| compound | symmetry | case | theory | remark | result |
|---|---|---|---|---|---|
| gas-phase dissociation MoO2(OEt)⁻ → MoO2 + OEt⁻ | - | - | ωB97M-V//ωB97X-D3(BJ) | not checked against measurements | dissociation energy at 0 K 4.75 eV |
| Co5B16 | No. 51 | - | r²SCAN+rVV10//rev-vdW-DF2 | not checked against measurements | formation energy -0.12 eV/atom |
| titanium disilicide | No. 70 | C54 phase, b < a < c, (011)[0-11] shear, all other stress components relaxed | DFT-r2SCAN | - | volume change (at 1.4% shear strain) -0.1 %; volume change (at 3.5% shear strain) -0.2 %; volume change (at 7% shear strain) -0.2 %; volume change (at 10.5% shear strain) 0.0 %; volume change (at 14% shear strain) 0.2 %; volume change (at 17.5% shear strain) 0.6 % |
| isolated neutral Ar–Ga atom pair | - | most stable electronic state found, E = 0 for the dissociated atoms | scalar-relativistic LDA | not checked against measurements | interaction energy (1.1 Å apart) 59.59 eV; interaction energy (1.2 Å apart) 39.92 eV; interaction energy (1.3 Å apart) 26.71 eV; interaction energy (1.4 Å apart) 17.90 eV; interaction energy (1.5 Å apart) 12.05 eV; interaction energy (1.6 Å apart) 8.153 eV |
| amorphous Ga-Zn oxide (Ga:Zn = 1:1) | - | O atom (bonded to 1 Ga and 3 Zn; 3.98 Å from the defect) at interstitial H (charge -1; as a hydroxyl; nearest metals Ga at 2.4 Å, Ga at 2.5 Å, Zn at 2.5 Å, Ga at 2.7 Å and Ga at 2.9 Å) | DFT-r2SCAN | not checked against measurements; a learned potential made the glass; metals trap two of the electrons, and in HSE06 such forms are almost never as stable as charge +1; includes a lasting rearrangement of the glass; without the cell's charged background, about 0.2 eV higher per unit of positive charge; with the core hole its sign may differ | initial-state O 1s binding-energy shift (relative to its element's mean in the defect-free film) -0.60 eV; initial-state O 1s binding-energy shift (relative to the same atom without the defect) -0.10 eV |
| Y2O3(s) | Ia-3 | etch reaction 1/2 Y2O3(s) + 3 HCl(g) + PMe3(g) → YCl3(PMe3)(g) + 1.5 H2O(g) | HSE06-D3(BJ)//r²SCAN+rVV10 | only r2SCAN+rVV10 has a lab check's verdict | overall reaction energy per atom removed -0.33 eV |
| bare (111)-oriented copper surface | - | C atom (bonded to 3 H and Al, and to Cu of the surface) of intact adsorbed AlMe3, adsorbed at a surface density of 1.14 × 10¹⁴ per cm² | r²SCAN on r²SCAN+rVV10 geometries | - | Bader charge of C (ground state) -0.65 e; Bader charge of C (with the core hole, counting its charge) -1.32 e; adsorbate's gain of Bader electrons with the core hole (which overstates the charge transfer) 0.56 |
| FeSi-type rhenium monosilicide | - | r2SCAN-relaxed structure | r²SCAN + SOC + Boltzmann transport with a constant mean free path | the same calculation in r2SCAN missed its lab check; the mean Hall coefficient's sign depends on the scattering that is assumed | apparent carrier density from the size of the mean Hall coefficient at 295 K 23.6 ×10²² cm⁻³; Hall mobility at 295 K per nm of mean free path 0.191 cm²/(V s) |
| RhSi | P213 | randomly placed Si atoms on Rh sites, 6.2 per 100 lattice sites, or 12% of the Rh sites, atoms at rest, averaged over directions | PBEsol + Kubo-Greenwood | not checked against measurements; may be somewhat high, as the method gives the perfect crystal a resistivity too; the host has few or slow carriers, so it may be off severalfold; the lattice partly rebuilt itself on relaxing; a cell changed shape, which a film might not allow; not fully relaxed | residual resistivity 280 μΩ cm; residual resistivity per defect concentration 45 μΩ cm per % of sites |
| 3C-silicon carbide | - | magnesium-on-carbon substitution (Mg_{C}), defect charge +4, off-center Mg resembling an interstitial next to a vacancy, scattering by free carriers excluded, 1e20 defects per cm³ | HSE06 (partly with r²SCAN force constants) + T-matrix and Boltzmann transport | the same calculation in r2SCAN missed its lab check on dopants that give free carriers; the defect's scattering is probably a little low; may not be converged in the phonon mesh; from a small supercell, whose images affect the defect strongly | lattice thermal conductivity at 300 K (with only the defect's force-constant change) 185 W/(m K) |
| a-SiO2 with a surface OH coverage of 4.1 per nm² | - | reaction O-[C3H9Si]* + RuCpEt(CO)2 → O-Ru(C5H5)(CO)2* + [C3H9Si]Et (RuCpEt(CO)2 = dicarbonyl(cyclopentadienyl)(ethyl)ruthenium) at a full inhibitor layer of (dimethylamino)trimethylsilane (bound by SiMe3(NMe2) + H* → SiC3H9* + C2H7N; 2.8 per nm²), 1.45 nm² supercell, gas pressure 10 Pa | transition-state theory on rev-vdW-DF2//r²SCAN+rVV10 | not checked against measurements; from a constrained structure, not a true saddle; one patch of a glass that a learned potential made; the final products' energy is unknown; the slab has a lower form; with estimated vibrations | log10 of the net rate per site in s⁻¹, ignoring competing reactions (150 °C) -43.3; log10 of the net rate per site in s⁻¹, ignoring competing reactions (250 °C) -35.3; log10 of the net rate per site in s⁻¹, ignoring competing reactions (350 °C) -29.8 |
| GaN (wurtzite), Mg content 16.7% and Nb content 8.33% of cation sites | - | zero pressure, one Ga36Mg8Nb4N48 SQS | DFT-PBEsol | not checked against measurements | static permittivity perpendicular to c (at fixed strain) 11.12; static permittivity along c (at fixed strain) 12.60 |
| adsorbed AlHF2 on Al/Ir-terminated IrAl(110) | - | - | rev-vdW-DF2 | this method missed its lab check on binding energies; a bond is so stretched that an adsorbate may be little more than its pieces | harmonic free energy of adsorption at 10 Pa (200 °C) -1.73 eV; harmonic free energy of adsorption at 10 Pa (300 °C) -1.48 eV; harmonic free energy of adsorption at 10 Pa (400 °C) -1.22 eV |
| CH3C(O)CC(CH)O(ads) → CH2C(O)CC(CH)O(ads) + H(ads) on the Mo(110) surface | - | - | RPBE//rev-vdW-DF2 | - | activation barrier from the adsorbed reactant 1.00 eV |
| interstitial oxygen impurity just beneath the (110) face of tantalum | - | O in its lowest-energy position at 2.15–4.3 Å depth, 1.6 atoms nm⁻² | rev-vdW-DF2 | - | vibrational frequency of O in the fixed host (lowest of three modes) 342 cm⁻¹; vibrational frequency of O in the fixed host (middle of three modes) 357 cm⁻¹; vibrational frequency of O in the fixed host (highest of three modes) 679 cm⁻¹ |
| anatase TiO2 with 1 Sr for Ti and 2 Ta for Ti in 16 formula units | - | lowest arrangement found, stress-free, space group C2, the ideal anatase cell's axes a ≤ b | DFT-PBEsol | the same calculation in PBEsol on the r2SCAN+rVV10 structure missed its lab check | optical permittivity along a 6.22; optical permittivity along b 6.22; optical permittivity along c 5.66 |
| reaction EtCpH* → (EtCp)* + H* on Si-terminated IrSi(011) (axes b < a < c) | - | EtCpH: 1-ethylcyclopentadiene | rev-vdW-DF2 | this method missed its lab check | activation barrier from the adsorbed reactant 0.74 eV; energy of the transition state relative to the gas-phase reactant -1.25 eV |
| In-Ga-Zn oxide (amorphous, 5:1:3 metal atomic ratio) | - | O atom (neighbours Zn at 2.01 Å (which has 4 O), In at 2.11 Å (5 O), In at 2.17 Å (7 O), In at 2.30 Å (6 O); 2.51 Å from the defect) at an O vacancy (charge +2; the missing O was bonded to 2 In and 1 Zn; nearest metals Zn at 2.0 Å, In at 2.4 Å, In at 2.5 Å, In at 3.4 Å and In at 3.5 Å) | HSE06 on r²SCAN geometries | such values missed their lab check; a learned potential made the glass; the sign means little, as η is near 1 | quadrupole coupling C_Q of ¹⁷O 2.32 MHz; field-gradient asymmetry η 0.99 |
| cleavage of adsorbed N2H4 into 2 surface-bound NH2 fragments on the (0001) surface of ruthenium already carrying 2.5 acetylacetonate groups per square nanometer | - | 1.59 nm² cell, acac: acetylacetonate | RPBE//rev-vdW-DF2 | not checked against measurements | reaction energy (each species adsorbed separately) -1.22 eV |
| HfCl4 adsorbed on zinc-blende ZnS(110), with one H2S for each top Zn, a third of them split into SH and H | - | molecular adsorption, coverage 0.82 nm⁻² | rev-vdW-DF2//r²SCAN+rVV10 | not checked against measurements; at best metastable, as a reacted form is lower in r2SCAN+rVV10 | adsorption energy (negative if bound) -0.82 eV |
| monoclinic HfO2 | P21/c | vanadium (V, which isn't a vacancy) on Hf's site, net spin 1 μB at charge +2 and 0 μB at charge +1 | DFT-r2SCAN | the same atoms are lower as another defect; one charge would lose its carrier to a band; the host also self-traps holes; such energies were too low in their lab check | vertical photoionization energy (hole release from charge +2) 0.72 eV |
| α-aluminum | - | diffusion of aluminum-site germanium via aluminum vacancies, path: the lowest for long-range travel | DFT-PBEsol | this method missed its lab check | migration volume (positive if pressure raises the barrier) 3.3 Å³; slope of the migration barrier with tensile biaxial strain in the (111) plane (minimum over orientations) -25 meV/%; slope of the migration barrier with tensile biaxial strain in the (111) plane (maximum over orientations) -7 meV/%; slope of the migration barrier with tensile strain under uniaxial stress along [100] (minimum over orientations) -39 meV/%; slope of the migration barrier with tensile strain under uniaxial stress along [100] (maximum over orientations) 12 meV/% |
| the gas-phase dissociative electron attachment e⁻ + TiCl2(OMe)2 → TiCl(OMe)2⁻ + Cl | - | - | PBE0-D3(BJ)//ωB97X-D3(BJ) | not checked against measurements; a ground state's spin is unsure | thermochemical threshold energy at 0 K 3.52 eV |
| SiCl3* → SiCl2* + Cl* on the Si-terminated tetragonal MoSi2(112) surface | - | - | r²SCAN+rVV10//rev-vdW-DF2 | not checked against measurements | reaction energy (each species adsorbed separately) -0.35 eV |